Simulation summary

According to r2SCAN+rVV10, Ni2NbTeSe2 in P2_1/m has an exfoliation energy of 22.1 meV/Å², an exfoliation energy of 69 meV/atom, an exfoliation energy from a better stacking of 24.2 meV/Å², a layer states at Fermi level of 0.28 per eV per atom and a layer work function of 4.98 eV.
At the r2SCAN meta-GGA level, L12 Ni3Fe (100) (outermost layer FeNi, subsurface 2 Ni and, on the other side, outermost layer 2 Ni, subsurface FeNi) shows a mean surface energy of 2.61 J/m² and a mean tensile surface stress averaged over directions of 2.5 N/m.
At the r2SCAN+rVV10 level, the (0001) surface of KZnSb in P63/mmc (ending in half a plane of K over ZnSb) (remark: The ionisation energy lies outside the usual range, so it may be wrong) shows an outer atoms move out from slab middle (K) of -0.35 Å.
At the HSE06 hybrid DFT level, a vacant Sb site (Va_Sb) in K2ZnSbS4H in P-1 shows a transition level above valence band (+2/+1) of 0.00 eV, a transition level below conduction band (+2/+1) of 3.69 eV, a transition level above valence band (+1/-1) of 2.13 eV, a transition level below conduction band (+1/-1) of 1.56 eV, a transition level above valence band (-1/-3) of 2.22 eV and a transition level below conduction band (-1/-3) of 1.47 eV.
According to r2SCAN meta-GGA, Ni3Mg2Si Laves phase (01-12) (outermost layer NiSi, subsurface Mg) has a work function of 4.59 eV.
According to r2SCAN+U, the (110) surface of V(PO4)F in C2/c (ending in half a plane of V over O, from the bulk band edges) has an ionization energy of 8.49 eV.
At the r2SCAN+rVV10 level, Sb2Se3 (110) in Fdd2 (outermost layer SbSe, subsurface Se, from the bulk band edges) shows an electron affinity of 4.25 eV. Experimentally, Sb2Se3 (Pnma) has an electron affinity of 4.15 eV.
According to r2SCAN with HSE06 band edges, Ti on the Sc site (Ti_Sc) in TiScSbO6 in P-31c (defect formation energy minimized over growth conditions) has a formation energy with Fermi level at valence band top (charge +1) of -2.05 eV, a formation energy with Fermi level at valence band top (charge 0) of 1.43 eV and a formation energy with Fermi level at valence band top (charge -1) of 5.36 eV.
At the r2SCAN meta-GGA level, PtNi (001) in C2/m (outermost layer Ni, subsurface Pt) shows a surface energy of 2.07 J/m2.
According to r2SCAN meta-GGA, a neutral vacant Cu site (Va_Cu) in CuP2O6 in C2/c (lattice site 4e, (x, y, z) = (0, 0.55, 0.25), at the Cu-rich chemical potential) has a formation energy of 4.85 eV.
At the r2SCAN meta-GGA level, a chemically disordered alloy of BP1−xAsx (x = 0.369) in F-43m shows a volume of 12.4 Å³/atom.
According to r2SCAN meta-GGA, V6SrO11 in P6_3/mmc has a net magnetic moment of 0.56 μB/atom.
At the r2SCAN meta-GGA level, the (101) surface of LuCr4Al8 in I4/mmm (ending in half a plane of Al over Al and Cr2Al2 and, on the other side, ending in half a plane of Al over LuCr2Al2) shows a mean surface energy of 1.66 J/m² and a mean tensile surface stress averaged over directions of 0.1 N/m.
According to r2SCAN+rVV10 with HSE06 band edges, a vacant Te site (Va_Te) in SnCdAg2Te2Se2 in Fmm2 (defect formation energy minimized over growth conditions) (remark: further charges may be stable) has a formation energy with Fermi level in mid gap of 1.43 eV.
At the r2SCAN meta-GGA level, Te on As's site next to Te on As's site in zinc-blende AlAs in F-43m (remark: the host may rearrange around Te_As–Te_As(0)) shows a transition level above valence band (+2/0) of 1.70 eV.
At the HSE06 hybrid DFT level, a Mg dopant on a B site adjacent to a vacant N site (Mg_B–Va_N) in h-BN shows a binding energy (positive if they attract) (Fermi level at the valence band's top) of 2.73 eV, a binding energy (positive if they attract) (Fermi level at mid-gap) of 4.75 eV, a binding energy (positive if they attract) (Fermi level at the conduction band's bottom) of 2.64 eV and a binding energy (positive if they attract) (between neutral defects) of 6.25 eV.
At the r2SCAN meta-GGA level, MnCr2Mo3B4 (010) in Amm2 (outermost layer Mo, subsurface 2 Cr) shows a work function of 4.63 eV.
According to r2SCAN meta-GGA, TlAuNa4 (011) in Fmmm (outermost layer Na, subsurface Na and Na) has a surface energy of 0.34 J/m2.
At the r2SCAN meta-GGA level, CuCaO2 (100) in P4/mmm (outermost layer CuO, subsurface CaO, from the bulk band edges) shows an electron affinity of 5.50 eV.
At the r2SCAN+rVV10 level, AlCl3 (001) in C2/m (outermost layer 3 Cl, subsurface 2 Al) shows an outer atoms move out from slab middle (Cl) of 0.01 Å.
According to PBE0, a Ga dopant on a Zr site adjacent to a Si dopant on a Zr site (Ga_Zr–Si_Zr) in baddeleyite (ZrO2) (remark: some electrons of Ga_Zr–Si_Zr(-3) may be the host's own; the host may rearrange around Ga_Zr–Si_Zr(-3); some electrons of Si_Zr(-2) may be the host's own) has a binding energy (positive if they attract) (Ga_Zr(-1) + Si_Zr(-2) → Ga_Zr–Si_Zr(-3)) of 0.06 eV.
At the r2SCAN meta-GGA level, a neutral vacant O site (Va_O) in OsCa3LiO6 in R-3c (at the O-rich extreme) shows a formation energy of 4.96 eV.
At the r2SCAN with HSE06 band edges level, a La dopant on a Ca site (La_Ca) in Ca4AsPO in I4mm (2a site at (0, 0, 0.35)) shows a transition level above valence band (+1/0) of 2.02 eV and a transition level below conduction band (+1/0) of 0.01 eV.
At the HSE06 hybrid DFT level, zinc-blende InSb (110) in F-43m (outermost layer InSb, subsurface InSb, from the bulk band edges) shows an electron affinity of 4.46 eV. As measured, it has an electron affinity of 4.59 eV (single crystal, (110) face, photoelectric threshold minus gap).
At the r2SCAN meta-GGA level, ZrSc3O (110) in Cm (outermost layer a half-occupied layer of Sc, subsurface O) shows a work function of 3.11 eV.
At the HSE06 hybrid DFT level, interstitial Li in CuPN2 in I-42d shows a transition level above valence band (+1/0) of 3.23 eV and a transition level below conduction band (+1/0) of 0.05 eV.
At the r2SCAN with HSE06 band edges level, Al on the Mg site (Al_Mg) in CaFe2O4-type Al2MgO4 shows a zero phonon line (hole capture at charge 0) of 5.83 eV, a relaxation energy (hole capture at charge 0) of 1.67 eV, a mean phonon energy (hole capture at charge 0) of 75 meV, a lower bound on the Huang Rhys factor (hole capture at charge 0) of 22.3, a classical barrier to nonradiative capture (hole capture at charge 0) of 2.59 eV and an emission peak if radiative (hole capture at charge 0) of 4.16 eV.
At the r2SCAN meta-GGA level, dilute-limit Sb incorporation in δ-SnAu in P6_3/mmc (remark: it replaces Sn; with a chemical potential of -0.26 eV for the replaced atom) shows a heat of solution from its element of 0.01 eV.
According to r2SCAN meta-GGA, the (10-11) surface of Ba3Mn2IrO9 in R-3m (ending in half a plane of BaO over Ba) has a moment within spheres of topmost atoms (Ir) of 0.58 μB.
At the HSE06 hybrid DFT level, In on Cd's site in MgCd7O8 in P3m1 (site 1b at 1/3 2/3 0.49) shows a transition level above valence band (+1/0) of 1.44 eV and a transition level below conduction band (+1/0) of 0.02 eV.
According to r2SCAN with HSE06 band edges, a Sm dopant on a Na site (Sm_Na) in UNa2F8 in I4/mmm (remark: further charges may be stable; 4f levels left out) has a transition level above valence band (+2/+1) of 2.96 eV, a transition level below conduction band (+2/+1) of 1.70 eV, a transition level above valence band (+1/0) of 3.41 eV and a transition level below conduction band (+1/0) of 1.25 eV.
According to r2SCAN+rVV10, Bi2Mg2Ba (0001) in P-3m1 (outermost layer Mg, subsurface Bi) has a tensile surface stress averaged over directions of 0.3 N/m.